Simulation summary

We ran DFT (PBEsol) on the (100) surface of Fe7Ni3 (C2/m) (6.3 Å film) and found that its mean distance to the nearest neighbour is 2.429 Å, its distance between the film's outermost nuclei is 5.037 Å and its shortest distance between two atoms is 2.413 Å.